Computed values

Task: estimate the r²SCAN+rVV10 result for Tl<sub>2</sub>PdAs<sub>4</sub>Se<sub>6</sub>S<sub>2</sub> (space group Cm).
Answer: theoretical energy band gap 1.13 eV

Q: What does DFT (r2SCAN) give for BaS<sub>9</sub> (barium sulfide) (space group P1) (element: Ba)?
A: The lowest r2SCAN phonon frequency among zone-center optical and cell-doubling modes is 2 1/cm.

Task: estimate the DFT (r2SCAN) result for Li<sub>4</sub>H (lithium hydride) (space group R-3m).
Answer: atomic volume 15.2 Å³ per atom

Task: estimate the hybrid DFT (HSE06) result for SrLaBiTe (space group P4/mmm) (temperature: 300).
Answer: largest principal value of the lattice thermal conductivity tensor at 300 K (HSE06, phonon BTE) 8.44 W/(m·K), mean lattice contribution to the thermal conductivity at 300 K with all elements monoisotopic (Boltzmann equation, HSE06) 8.23 W/(m·K), Γ<sub>4ph</sub>/Γ<sub>total</sub> of heat-carrying modes (300 K, BTE, HSE06) 14.1 %, Λ at κ<sub>cum</sub>/κ<sub>L</sub> = 0.5 (HSE06 phonon BTE, 300 K) 33.3 nm, a-axis lattice thermal conductivity at 300 K (BTE, HSE06) 8.44 W/(m·K) and lattice thermal conductivity along the b axis at 300 K from the Boltzmann transport equation with HSE06 8.44 W/(m·K)

Task: estimate the r²SCAN+rVV10 result for Hg<sub>4</sub>As<sub>6</sub>O<sub>11</sub> (space group C2/c).
Answer: density ρ 5.91 g/cm³, E<sub>hull</sub> (compound itself excluded from the hull) 68 meV/atom and cohesive energy E<sub>c</sub> 3.51 eV atom⁻¹

Q: What does DFT (r2SCAN) give for NaY<sub>3</sub>Se<sub>4</sub> (sodium yttrium selenide) (space group Pm-3m)?
A: The B<sub>0</sub> is 73 GPa.

Task: estimate the BSE on r²SCAN result for (NO)F·3HF (space group Cc).
Answer: O K-edge XLD 11.64 Mb and redshift of the first oxygen K-edge peak from the conduction band onset by the Bethe-Salpeter equation 7.4 eV

Task: estimate the phonons at Γ and the response to a field (r²SCAN+rVV10) result for Na4Sn2Sb2IBr (space group R3m) (temperature: 600, bands: hse06, carriers: electrons, doping: 19).
Answer: static dielectric constant ε<sub>s</sub> (AMSET input) 12.5 and effective polar optical phonon energy 19 meV

Task: estimate the DFT (r2SCAN) result for Ge2As2S7 (space group P21/c).
Answer: ΔE<sub>f</sub> -0.29 eV atom⁻¹

Q: What does strained cells' stresses (r²SCAN+rVV10) give for Cd2AuGaTe4 (space group I-42m) (temperature: 600, bands: hse06, carriers: holes, doping: 19)?
A: The longitudinal elastic constant supplied to AMSET is 71 GPa.

Task: estimate the hybrid DFT (HSE06) result for CaPdO3 (space group Cmcm).
Answer: theoretical smallest direct band-gap energy E<sub>g</sub>,dir 2.51 eV

Task: estimate the DFT (PBEsol) result for Ni<sub>4</sub>Be<sub>4</sub>P (nickel beryllium phosphide) (space group R3m).
Answer: B<sub>0</sub> 182 GPa

Task: estimate the hybrid DFT (HSE06) result for PdPt3S4 (space group P42/m).
Answer: atomic volume 17.2 Å³ per atom

Task: estimate the hybrid DFT (HSE06) result for Ag<sub>2</sub>Ga<sub>2</sub>TeS<sub>3</sub> (space group C2).
Answer: magnetic moment 0.00 μB per atom

Q: What does hybrid DFT (HSE06) give for rutile-type calcium bromide?
A: The theoretical smallest direct band-gap energy E<sub>g</sub>,dir is 5.69 eV, the density ρ is 3.23 g/cm³ and the E<sub>hull</sub> (compound itself excluded from the hull) is 17 meV/atom.
Experimentally, CaBr2 (Pnnm) has a density of 3.353 g/cm³ (given as specific gravity).

Q: What does derived from AMSET without the carriers' screening of phonons (r²SCAN's bands fitted to HSE06's, with spin-orbit coupling), and from the phonons' Boltzmann equation (r²SCAN) give for sulvanite Cu<sub>3</sub>NbTe<sub>4</sub> (temperature: 300)?
A: The n-type zT_max at 600 K with κ<sub>lat</sub> extrapolated from 300 K is 0.78.

Task: estimate the DFT (r2SCAN) result for PdCdAs (palladium cadmium arsenide) (space group I4/mmm).
Answer: magnetic moment 0.00 μB per atom

Q: What does r²SCAN+D4 give for LiCuS (lithium copper sulfide) (space group R-3m)?
A: The B<sub>0</sub> is 68 GPa.

Task: estimate the DFT (r2SCAN) result for Cr<sub>2</sub>TiO<sub>5</sub> (chromium titanium oxide) (space group C2/c).
Answer: magnetic moment 0.00 μB per atom

Task: estimate the DFT (r2SCAN) result for Co2RhS4 (space group Imma).
Answer: theoretical energy band gap 0.40 eV

Q: What does DFT (r2SCAN) give for Rb<sub>3</sub>Bi<sub>4</sub>O<sub>12</sub> (rubidium bismuth oxide) (space group Im-3m)?
A: The rigidity modulus is 66 GPa and the elastic modulus is 160 GPa.

Q: What does DFT (r2SCAN) give for V<sub>3</sub>Co<sub>2</sub>PN (space group P3m1) (remark: the magnetic order is undecided)?
A: The maximum local magnetic moment is 2.09 μ_B, the volume magnetization μ<sub>0M</sub> is 0.55 T, the abs((N_↑ − N_↓)/(N_↑ + N_↓)) at E<sub>F</sub> is 14 % and the energy of the lowest non-ferromagnetic order relative to the ferromagnetic state is 0.0 meV per magnetic atom.

Task: estimate the DFT (r2SCAN) result for Sc<sub>2</sub>PtAuSiSb (space group R3m).
Answer: rigidity modulus 54 GPa and elastic modulus 141 GPa

Q: What does a fit to the RPA's screening (on r²SCAN's bands) give for stishovite (silica) (space group P4<sub>2</sub>/mnm)?
A: The screening parameter is 1.60 Å⁻¹.